Simulation summary

CaZn2In2 in I4/mmm, (213) surface by r2SCAN => vacuum work function 3.7 eV
Rb<sub>8</sub>AuIn<sub>11</sub> in R-3c, No. 167 by r2SCAN => density 4.23 g/cm^3, decomposition energy ΔE<sub>d</sub> (compound minus competing phases) 49 meV atom⁻¹, E<sub>coh</sub> per atom 2.03 eV per atom, electronic DOS g(E<sub>F</sub>) 0.51 per eV per atom
YSbS<sub>3</sub> in Pnma, No. 62, (100) surface by r2SCAN => ionization energy 5.8 eV
Ag<sub>3</sub>In<sub>2</sub>AlO<sub>6</sub> in C2/m, No. 12 by r2SCAN, of the electrons alone, at long wavelengths => birefringence 0.081, refractive index (RI) 2.275